Calculated properties

Formula, Space group, Case, Functional, Remark, Electron-phonon coupling constant λ, Electron MFP at 300 K [nm], measured
Ru3PtAl4, Pmmm, -, r2SCAN, -, 0.250, 14.35, -
alpha-Ti, P63/mmc, "-2.4% uniaxial strain along [1-100], other dimensions held", r2SCAN, -, 0.579, 2.897, "unstrained Ti (P63/mmc): electron–phonon coupling constant = 0.38 (by McMillan's formula, from Tc and Debye temperature, mu* = 0.13)"
V4C3, C2/m, -, r2SCAN, -, 0.399, 4.799, -
Au7Rh, Fm-3m, on the lattice of Ir7Rh, PBEsol, -, 0.114, 28.84, -
MgZrPdZn, F-43m, -, r2SCAN, -, 0.362, 6.285, -
Mg2AuAg, Fm-3m, started as I4/mmm, PBEsol, -, 0.268, 21.93, -
RhAl, P4/mmm, -, PBEsol, -, 0.115, 55.88, -
VW2C2N, Amm2, on the lattice of NbW2C2N, r2SCAN, doubtful, 0.089, 24.91, -
TaMo5, Cmmm, -, r2SCAN, -, 0.298, 15.26, -